Computed values

[r2SCAN with HSE06 band edges] ordered Ga₀.₈₇₅Al₀.₁₂₅As in F4̄3m, no. 216, vanadium on the Al site, ordered alloy, at the chemical-potential limit that minimizes the defect formation energy, μ_V = -0.57 eV and μ_Al = -0.49 eV referenced to the elements (remark: not converged with the cell's size; not checked against measurements): E_f(q = +1, EF = E_VBM) = 1.31 eV
[r2SCAN+rVV10 with HSE06 band edges] ordered Mg₀.₅Zn₀.₅Se in P4̄m2, no. 115, Pt on the Zn site, ordered alloy, at the chemical-potential limit that minimizes the defect formation energy, μ_Pt = -0.2 eV and μ_Zn = -1.09 eV referenced to the elements (remark: not checked against measurements): E_f(q = +2, EF = E_VBM) = 1.34 eV, E_f(q = +1, EF = E_VBM) = 1.37 eV, E_f(q = 0, EF = E_VBM) = 2.17 eV, E_f(q = -1, EF = E_VBM) = 3.96 eV, E_f(q = -2, EF = E_VBM) = 6.39 eV, formation energy with the Fermi level at midgap = 2.17 eV
[HSE06 hybrid DFT] clausthalite (lead selenide), C on the Pb site, using elemental reference phases for the atomic chemical potentials (remark: a lower state may be missing; not checked against measurements): E_f(q = +1, EF = E_VBM) = 5.02 eV
[HSE06 hybrid DFT] silicon carbodiimide nitride in Aea2, no. 41, Ru interstitial defect, using elemental reference phases for the atomic chemical potentials (remark: a lower state may be missing; a hybrid suits this metal reservoir poorly; not checked against measurements): E_f(q = -1, EF = E_VBM) = 7.14 eV, E_f(q = -2, EF = E_VBM) = 11.06 eV, E_f(q = -3, EF = E_VBM) = 16.24 eV, E_f(q = -4, EF = E_VBM) = 21.46 eV
[HSE06 hybrid DFT] ZnTe in F-43m, interstitial Ag, with the pure elements as reservoirs (remark: a lower state may be missing; the guest may have taken a host atom's site; not checked against measurements): E_f(q = -1, EF = E_VBM) = 4.32 eV
[r2SCAN+rVV10 with HSE06 band edges] sphalerite-type cadmium telluride, Ir on the Cd site, optimal growth conditions for doping, Ir at 0 eV and Cd at -0.52 eV on a chemical-potential scale where the pure elements are 0 (remark: the defect may not keep this charge in a larger cell; not checked against measurements): E_f(q = -2, EF = E_VBM) = 6.20 eV
[HSE06 hybrid DFT] monoclinic hafnium oxide, B interstitial defect, using elemental reference phases for the atomic chemical potentials (remark: a lower state may be missing; not checked against measurements): E_f(q = -3, EF = E_VBM) = 19.21 eV
[r2SCAN with HSE06 band edges] InAl3P4 in P-43m, Ca on In's site, an ordered alloy, in the growth that favours it most, with chemical potentials relative to the elements of -2.4 eV for Ca and -0.52 eV for In (remark: not checked against measurements): E_f(q = -1, EF = E_VBM) = 3.23 eV, formation energy with the Fermi level at midgap = 2.03 eV